Simulation summary

| Crystal | Space group | Case | Method | Remark | Result |
|---|---|---|---|---|---|
| bixbyite indium sesquioxide | - | Si_In–H_i, charge +2, on the In site with 6 O at 2.13 to 2.23 Å, atom: Si with 4 O at 1.67 to 1.69 Å, part of the defect | r2SCAN ΔSCF | such values missed their lab check; the frozen core may make Si's shifts 10 to 20% too large | Si 2p binding energy minus that of silicon substituting for indium in charge state +1 -0.11 eV; initial-state term of ΔE_B(Si 2p) (reference: Si on the In site, defect charge +1) -0.41 eV; core-hole screening contribution to the Si 2p binding-energy shift with respect to substitutional Si_In with charge +1 0.30 eV |
| single-silanol-terminated (101) surface of α-cristobalite SiO2 with a hydroxyl density of 4.9 nm⁻² | - | etch step (*O)HfF3 + HCl(g) → *OH + HfClF3(g) (HCl breaking the last Hf-O back bond; once the site has reacted with 2 HF; Hf in place of the reacting Si atom; the site also has a dative bond to *OH), supercell cross-section 1.63 nm² | r2SCAN+rVV10 | the reference surface relaxed to a lower form; the saddle covers only a later part of the step | Hf-Cl distance at the transition state (a bond that the reaction forms) 2.84 Å; O-H distance at the transition state (a bond that the reaction forms) 1.37 Å; scissile Cl–H bond length in the transition structure 1.44 Å; Hf-O distance at the transition state (a bond that the reaction breaks, shortest of 3) 2.10 Å; Hf-O distance at the transition state (a bond that the reaction breaks, longest of 3) 2.60 Å; lower-bound value of the transition structure's imaginary frequency 364 cm^-1 |
| gas-phase reaction GaMe3 + HF → GaMe2F + CH4 | - | - | transition-state theory on PBE0-D3(BJ) | not checked against measurements; the barrier from the reactants' complex may be much higher | log10 of the pseudo-first-order rate constant in s⁻¹ at 100 Pa of co-reactant and 200 °C 2.0; log10 of the pseudo-first-order rate constant in s⁻¹ at 100 Pa of co-reactant and 300 °C 2.2; log10 of the pseudo-first-order rate constant in s⁻¹ at 100 Pa of co-reactant and 400 °C 2.3 |
| the aqueous equilibrium [ZrCl(OH)(H2O)6]²⁺ + Cl⁻ + H⁺ ⇌ [ZrCl2(H2O)6]²⁺ + H2O | - | - | r2SCAN-D4/SMD//B3LYP-D4 with 12 explicit outer waters | not checked against measurements, and ωB97M-V/SMD's mean absolute error on binding constants is 1.8 log units | log K value for the reaction at 25 °C -5.1 |
| β-Si3N4(0001), surface coverage 6.0 NH2 nm⁻² and 6.0 NH nm⁻² | - | reaction N-SiH2Cl* + H → N-SiHCl* + H2 (hydrogen abstraction by a radical; following N-H* + SiH2Cl2 → N-SiH2Cl* + HCl; the grafted Si is bonded to one NH of the surface), periodic surface cell, 1.50 nm² | r2SCAN+rVV10 | - | zero-point energy correction to the activation energy from the adsorbed state -0.04 eV; ZPE(TS) − ZPE(separated reactants) -0.01 eV; ΔZPE_ads before reaction 0.03 eV; ZPE correction to the reaction energy, separated reactants → separated products 0.02 eV |
| a-InGaZnO4 at a low density of 5.53 g/cm³ | - | Ga atom (neighbours O at 1.81, 1.83 and 1.88 Å; H at 1.65 Å; nearest metal Ga at 3.11 Å; 1.65 Å from the defect) at an O vacancy holding one H (charge +1; as H on metal; the missing O was bonded to 3 In and 1 Ga; nearest metals Ga at 1.9 Å, In at 2.2 Å, In at 2.4 Å, In at 2.6 Å and Zn at 3.3 Å) | r2SCAN ΔSCF | not checked against measurements; a learned potential made the glass; includes a lasting rearrangement of the glass; without the cell's charged background, about 0.2 eV higher per unit of positive charge | Ga 2p core-level shift (CLS) from the mean Ga binding energy in the pristine film -0.08 eV |
| Ge-terminated Si(001)-(2×1), clean apart from the reaction site, with Ge as the top atomic layer | - | reaction SiH2CH3* → SiH2* + CH3* (decomposition of an adsorbed fragment; the group's CH3 moves to a surface Ge atom that is two bonds from its site, and its Si atom bonds to a surface Ge atom that is two bonds from its site) at the two atoms of one dimer (Ge-SiH2CH3 and Ge-H), periodic surface cell, 2.36 nm² | rev-vdW-DF2//r2SCAN+rVV10 | not checked against measurements | reaction energy to the product at the most stable site found 0.01 eV |
| RuAl | Pm-3m | free-standing 1.05 nm thick (110) film, 5 atomic layers, with 7.9 N atoms/nm² adsorbed in an ordered layer on the top face | RPBE on rescaled r2SCAN geometries | functionals differ widely on its moments | N(E_F) per atom of the conductor 0.983 states/(eV atom) |
| non-crystalline In–Ga–Zn oxide with [In]:[Ga]:[Zn] = 1:1:2 | - | Ga atom (bonded to 4 O; 3.65 Å from the defect) at interstitial H (charge +1; as a hydroxyl; nearest metals Zn at 2.5 Å, Zn at 2.6 Å, Zn at 2.6 Å, Zn at 2.9 Å and Zn at 3.0 Å) | r2SCAN | such values missed their lab check; a learned potential made the glass; includes a lasting rearrangement of the glass; the sign means little, as η is near 1 | C_Q (e²qQ/h) of ⁷¹Ga -12.8 MHz; electric field gradient asymmetry parameter 0.97 |
| non-crystalline In–Ga–Zn oxide with [In]:[Ga]:[Zn] = 4:2:3 | - | Ga atom (bonded to 4 O; 2.44 Å from the defect) at an O vacancy holding one H (charge -1; as H on metal; the missing O was bonded to 2 In and 2 Ga; nearest metals In at 1.5 Å, Zn at 1.7 Å, In at 2.3 Å, Ga at 2.8 Å and Ga at 3.7 Å) | r2SCAN | such values missed their lab check; a learned potential made the glass; metals trap two of the electrons, and in HSE06 such forms are almost never as stable as charge +1 | C_Q (e²qQ/h) of ⁷¹Ga 19.6 MHz; electric field gradient asymmetry parameter 0.25 |
| C (carbon) | No. 227 | 1/2[1-10](111) slip, shuffle-set slip | PBEsol on r2SCAN geometries | not checked against measurements | unstable SFE with out-of-plane relaxation only 9700 mJ/m² |
| unsupported 8-cation-layer HfO2 (-101) slab cleaved from the monoclinic P21/c phase | - | uncapped, biaxial strain: -1.5% | one-shot HSE06 on r2SCAN+rVV10 orbitals and geometries | not checked against measurements; the k-mesh can miss a band edge | electron affinity measured from the bulk E_C to the mean of the two surface vacuum levels 2.00 eV |
| gaseous Al(EtCp) | - | name: (ethylcyclopentadienyl)aluminium | binary-encounter-Bethe (BEB) theory on Hartree-Fock orbitals with an ωB97M-V threshold | not checked against measurements | Maxwell-averaged electron ionisation rate coefficient ⟨σv⟩ at T_e = 2 eV 1.3e-15 m³/s; Maxwell-averaged electron ionisation rate coefficient ⟨σv⟩ at T_e = 3 eV 7.5e-15 m³/s; Maxwell-averaged electron ionisation rate coefficient ⟨σv⟩ at T_e = 5 eV 3.7e-14 m³/s; Maxwell-averaged electron ionisation rate coefficient ⟨σv⟩ at T_e = 10 eV 1.6e-13 m³/s |
| CH3C(CH3)NCCH2 on the mixed nickel/silicon-terminated NiSi (111) surface | - | - | rev-vdW-DF2 | - | Bader charge on the adsorbate (net) -1.96 e; work function change upon adsorption at one adsorbate per 1.16 nm² -0.65 eV; maximum harmonic vibrational wavenumber of the adsorbate 3090 cm^-1 |
| gaseous RuOCl3⁺ | - | triplet, cation of: trichlorooxoruthenium | ωB97X-D3(BJ) | - | Hirshfeld charge on Ru 0.83 e; Hirshfeld charge on O -0.09 e; Hirshfeld net atomic charge on each chlorine 0.09 e; Hirshfeld spin population ρ_spin(Ru) 1.04; Hirshfeld spin population ρ_spin(O) 0.30; Hirshfeld atomic spin population of each Cl 0.22 |
| the reaction SiCl2N(CH3)2* → SiClN(CH3)2* + Cl* on Co/Si-terminated CoSi(100) | - | - | harmonic transition-state theory on optB88-vdW//rev-vdW-DF2 | the same calculation in rev-vdW-DF2 missed its lab check on barriers | log10 k_fwd (s⁻¹) at 200 °C 5.4; log10 k_fwd (s⁻¹) at 300 °C 6.7; log10 k_fwd (s⁻¹) at 400 °C 7.6; lg(k_rev/s⁻¹) at 300 °C, site-normalised, unit coverages 9.5 |